DFT results

- Ba4TlCdSn2 (No. 166), keeping the Ba4HgCdSn2 lattice: SevenNet-0 (machine-learned potential) (remark: without LO-TO splitting) top zone-centre optical mode 60 cm⁻¹
- HfSnS2Se2 (No. 156), under uniaxial strain of -2.25% in the [11-20] direction: SevenNet-l3i5+D3(BJ) (machine-learned potential) (remark: without LO-TO splitting) top zone-centre optical mode 320 cm⁻¹